Calculated properties

Cu₂Pd₇ [P3̄1m, #162] by LDA (VWN) => electronic DOS in a window of about ±0.4 eV centered on the Fermi energy 1.372 states/eV per atom
Hg3SSeTe [Imm2], neutral Hg vacancy (next to 2 S and 2 Se), 30-atom cell, from the pure elements by PET-OMat-S (machine-learned potential) => formation enthalpy 1.61 eV